Simulation summary

We ran HSE06 on dizinc stannate (I-42d) (pressurized to 2.5 GPa) and found that its computed bandgap energy is 2.77 eV. When MgRuCo2C (P4/mmm) (under biaxial strain of +3% in the (001) plane, other dimensions fixed) is calculated with SevenNet-0 (machine-learned potential), the strain energy is 21.37 meV atom⁻¹ and the ⟨σ∥⟩ (tension positive) is 8.836 GPa. When TiNb3S8 (P-3m1) is calculated with optB88-vdW, the density of electronic states g(E) within roughly 0.4 eV on either side of the Fermi level is 0.529 states/eV per atom. We ran PBEsol on ZrTiNbSb (I4/mmm) and found that its density of electronic states g(E) within roughly 0.2 eV on either side of the Fermi level is 0.688 states/eV per atom.